Computed values

| Crystal | Symmetry | Method | Remark | Energy relative to the composition-weighted average of Mg2HfTiN4 and Mg2HfTiP4 in their P-1 forms [meV atom⁻¹] |
|---|---|---|---|---|
| Mg2HfTiP3N | C2/m | MACE-MPA-0 (machine-learned potential) | doubtful: the cell and its end members may not have kept one structure | 238.4 |